DFT results

According to transition-state theory on ωB97M-V//r²SCAN+rVV10, the reaction [C3H3N2]H* + Hf(NMe2)4 → [C3H3N2]Hf(NMe2)3* + HNMe2 (Hf(NMe2)4 = tetrakis(dimethylamido)hafnium) at a full inhibitor layer of imidazole (bound by imidazole + OH* → C3H3N2* + H2O; 3.3 per nm²), less one molecule per cell, on amorphous HfO2 with 6.7 OH/nm² (1.19 nm² slab cell, gas phase at 10 Pa) (remark: not checked against measurements; an unconfirmed saddle; one patch of a glass that a learned potential made; other bonds change too; with estimated vibrations) has a log10 of the net rate per site in s⁻¹, ignoring competing reactions (150 °C) of 4.1, a log10 of the net rate per site in s⁻¹, ignoring competing reactions (250 °C) of 4.1 and a log10 of the net rate per site in s⁻¹, ignoring competing reactions (350 °C) of 4.0. At the transition-state theory on rev-vdW-DF2//r²SCAN+rVV10 level, (tert-butylimido)tris(dimethylamido)tantalum adsorbed on a full inhibitor layer of butanethiol (bound by BuSH → C4H9S* + ½ H2; 6.1 per nm²) on pristine W(110) (1.48 nm² slab cell, gas phase at 10 Pa) (remark: not checked against measurements; with estimated vibrations) shows a log10 of the equilibrium fractional coverage by the intact molecule, ignoring reactions (250 °C) of -11.8. According to rev-vdW-DF2//r²SCAN+rVV10, the reaction Ge-H* + SiCl4 → Ge-Cl* + SiHCl3 on Ge(100)-2×1:H, with a single H on every dimer atom (cell footprint 1.28 nm²) (remark: r2SCAN+rVV10 missed its lab check on barriers) has an activation barrier (from the adsorbed state) of 1.31 eV and a transition-state energy (relative to the separated reactants) of 1.02 eV. At the rev-vdW-DF2//r²SCAN+rVV10 level, the reaction Ru(EtCp)(NC4H4) → C11H12NRu* + H* (by C-H scission; Ru(EtCp)(NC4H4) = (ethylcyclopentadienyl)(pyrrolyl)ruthenium) on pristine Pt(111) (cell footprint 1.07 nm²) (remark: not checked against measurements; its electronic state is in doubt) shows a reaction energy (from the separated reactants to the adsorbed products, with the surface annealed) of -2.42 eV. According to r²SCAN+rVV10, the reaction Ru(cymene)(chd·H)* + H2 → RuH(cymene)(chd·H)* + H* (with that H on an atom that held the fragment) on a-SiO2:OH (4.1 per nm²) with O-Ru(cymene)(chd·H)* from the O-H* + Ru(cymene)(chd) step (cell footprint 1.45 nm²) (remark: not checked against measurements; a product has no bond to the surface, and might desorb; one patch of a glass that a learned potential made; other bonds change too; the precursor's own reaction is doubtful; the slab has a lower form) has a reaction energy (from the separated reactants to the adsorbed products) of -0.61 eV. At the rev-vdW-DF2//r²SCAN+rVV10 level, the reaction Ru(tmm)(CO)3 → Ru(tmm)(CO)2* + CO* (Ru(tmm)(CO)3 = tricarbonyl(trimethylenemethane)ruthenium) at a full inhibitor layer of imidazole (bound by imidazole → C3H3N2* + ½ H2; 3.9 per nm²) on bare TiN(100) (1.78 nm² cell) (remark: not checked against measurements; from a constrained structure, not a true saddle; the inhibitors move aside, over an unknown barrier) shows a transition-state energy (relative to the separated reactants) of 1.47 eV and a shift of the transition-state energy by the inhibitor (inhibited less uninhibited surface, each at its best site) of 1.77 eV. At the r²SCAN+rVV10 level, the reaction Si-H* + MoO2Cl2 → Si-Cl* + MoHO2Cl on Si0.5Ge0.5(100)-(2×1) slab with one H adsorbed on each atom of the surface dimers (cell footprint 1.22 nm²) (remark: one random arrangement of the alloy) shows a Si-Cl distance at the transition state (a bond that the reaction forms) of 2.42 Å, a Mo-H distance at the transition state (a bond that the reaction forms) of 1.83 Å, a Si-H distance at the transition state (a bond that the reaction breaks) of 1.74 Å and a lower bound on the transition state's imaginary frequency of 62 cm-1. At the rev-vdW-DF2//r²SCAN+rVV10 level, the reaction Co(CO)3(NO) → Co(CO)3* + NO* at a full inhibitor layer of butanethiol (bound by BuSH → C4H9S* + ½ H2; 6.1 per nm²) on pristine Cu(111) (cell footprint 1.48 nm²) (remark: not checked against measurements; from a constrained structure, not a true saddle; the inhibitors move aside, over an unknown barrier) shows a transition-state energy (relative to the separated reactants) of 3.29 eV, an activation barrier (from the adsorbed state) of 3.58 eV and a shift of the transition-state energy by the inhibitor (inhibited less uninhibited surface, each at its best site) of 3.48 eV.